Computed values

Crystal, Case, Theory, Remark, Thermodynamic transition level ε(0/-1) relative to the 4H-SiC valence band maximum [eV], Thermodynamic transition level ε(-1/-2) relative to the 4H-SiC valence band maximum [eV]
regular C-C bond with added 2 F near the interface of SiO2 on the polar faces of 4H-SiC (model 4), "1.1 Å inside 4H-SiC from interface 1, SiO2/4H-SiC on the (0001) Si face", TASK, one site in one model; a metastable level in HSE06; the passivant doesn't stay bonded at the defect; the defect moves or rebonds away from this site; the same calculation in HSE06 missed its lab check, 1.08, 1.41